formula & symmetry & case & method & remark & result \\
\hline
MoSi2WZr2 & C2/m & - & r2SCAN-L & - & calculated band gap Eg 0.00 eV \\
AlAu2 & Pnma & (001) slab, film thickness 17.7 Å & r2SCAN+SOC & - & electron work function 4.96 eV \\
Rh3Zn2Zr & P-3m1 & (10-10) slab, film thickness 7.5 Å & HSE03 & doubtful: it includes the strain energy of another functional's geometry & surface energy 2.09 J/m2 \\
B2MnO6Sr & R-3 & Se substitutional on O, substituted fraction x = 1/24 & EV93 & - & total spin magnetic moment of the cell 12 μ_B; largest atomic spin magnetic moment 2.870 μ_B \\
CuLaS2 & Pnma & (100) slab, film thickness 7.2 Å & HSE & - & calculated band gap Eg 2.94 eV \\
In5Se6 & C2/m & - & r²SCAN & - & cell length a 6.989 Å; lattice parameter b 12.08 Å; cell length c 7.118 Å; β (conventional cell) 109.6 degrees \\
MnCoPt2Ni2 & P2/m & (001) surface, 12.7 Å film & GGA-PBEsol & - & electron work function 5.12 eV \\
Ag2AlLa8 & C2/m & (110) slab, film thickness 14.8 Å & GGA-PBEsol & - & mean density of states in a window of roughly ±0.2 eV centred on EF 1.254 states/eV per atom \\